DFT results

MnCoFePt₅Pd₂Ni₂ (space group Pm) by DFT (r2SCAN) => mean density of states in a window of roughly ±0.4 eV centred on EF 0.790 states/eV per atom, spin polarisation in the vicinity of the Fermi level -44.32 %, maximum site-projected spin moment 3.852 μ_B
Pb₂CdTe₃ (101̄0) surface (space group P3̄m1), t_film = 11.6 Å by N12-SX => calculated Eg^dir 1.283 eV
L12 VCo₃ (311) surface, t_film = 4.2 Å by DFT (PBEsol) (remark: doubtful: the cells may differ in a second way, such as a distortion that only some of them made, so their differences needn't come from the stated change) => magnetic moment per atom 0.53 μB per atom
VCo₈ (space group I4/mmm) by DFT (r2SCAN) (remark: doubtful) => E_form -0.02 eV per atom
GeSeTe (space group C2/m), isolated sheet, 2 layers thick by r²SCAN+D3(BJ)+SOC => E_vac − EF 4.70 eV
ordered BaZnSi₀.₅Sn₀.₅ (112̄0) surface (space group P6̄m2), t_film = 9.0 Å by DFT (LDA) => calculated electronic band gap 0.18 eV
Fe3SnC (space group Pm-3m), Sb substituting for Sn, 1 in 8 by DFT (LDA) => mean density of states in a window of roughly ±0.4 eV centred on EF 1.109 states/eV per atom
Ti₅Mo₃ (space group Pmm2), Ta_Ti (site 1 of 4), substitution level 1/20 by SG4 => mean density of states in a window of roughly ±0.4 eV centred on EF 1.434 states/eV per atom
ordered Hg₀.₂₅Zn₀.₇₅S (112̄0) surface (space group P3m1), t_film = 3.9 Å by DFT (r2SCAN) => calculated electronic band gap 2.70 eV
Y2VO5 (space group C2/c), Ca substituting for V, 1 in 4 by r²SCAN+D3(BJ) => M_tot per cell 1 μ_B, maximum site-projected spin moment 0.694 μ_B
CaAgGe₂ (010) surface (space group P2₁/m), t_film = 4.2 Å by vdW-DF2 => E_vac − EF 4.33 eV
TaNb2VN4 (space group P3m1), neutral Nb vacancy (site 2 of 2), 32-atom cell, from the pure elements by DFT (LDA) (remark: doubtful: it includes the strain energy of another functional's geometry) => formation energy 4.33 eV
V₃Mo (110) surface (space group Fm3̄m), t_film = 4.2 Å by r²SCAN+SOC => mean density of states in a window of roughly ±0.2 eV centred on EF 1.579 states/eV per atom
SrAuBi (space group F4̄3m) by DFT (PBEsol) => Hill-averaged Poisson ratio 0.321, polycrystalline longitudinal sound velocity 2.935 km/s, shear sound speed (polycrystalline) 1.508 km/s, Debye temperature ΘD from the average sound velocity 163.2 K
FeCo₅Ni₂ (100) surface (space group I4/mmm), t_film = 6.9 Å by MACE-MPA-0 (machine-learned potential) => E_surf 2.42 J/m²
NiAu₅Cu₆ (010) surface (space group Cmmm), t_film = 17.5 Å by DFT (PBEsol) => E_surf 1.41 J/m²
pyrite-type PdN2 (space group Pa-3), Ag substituting for Pd, 1 in 8 by DFT (r2SCAN) => lattice parameter a 5.077 Å, ⟨d⟩ from the doped site to its 6 NNs 2.325 Å, change in average atomic volume 1.603 %
ordered Sr₀.₅Ca₀.₅WO₄ (space group P2) by DFT (PBEsol) => mean separation ⟨d⟩ between strontium and its 8 closest neighbors 2.548 Å, mean separation ⟨d⟩ between calcium and its 8 closest neighbors 2.503 Å
Al₂O₃ (alumina) (space group P2₁/c), (010)-oriented surface, t_film = 18.0 Å by rVV10 (remark: doubtful: it includes the strain energy of another functional's geometry) => E_surf 1.46 J/m²; vs measured: Al2O3 (phase not stated): mean surface energy 0.905 J/m² (polycrystal)
SnGe₆Se₃Te₄ (space group Cm), V_Ge⁰ (site 4 of 6), 42-atom simulation cell, with respect to the elemental phases by DFT (LDA) (remark: doubtful: it includes the strain energy of another functional's geometry) => formation energy 0.96 eV
CaPt₂In₇ (space group I4/mmm), V_In⁰ (5-fold site), 30-site supercell by DFT (r2SCAN) => mean density of states in a window of roughly ±0.4 eV centred on EF 0.386 states/eV per atom
MgAgPdZn (space group Pmmm) by LDA (VWN) (remark: doubtful: it includes the strain energy of another functional's geometry) => mixing enthalpy with respect to P4/mmm MgAg₂Zn and P4/mmm MgPd₂Zn 21.09 meV/atom
AgBiF₄ (space group I4₁md) by AM05 => calculated largest spacing between adjacent energy levels near the Fermi level 3.035 eV, calculated HOMO-LUMO energy gap ΔEHL 3.035 eV
ordered Ba₀.₅Sr₀.₅Au₂ (112̄0) surface (space group P6/mmm), t_film = 9.5 Å by PBEsol+D3(BJ) => E_vac − EF 3.35 eV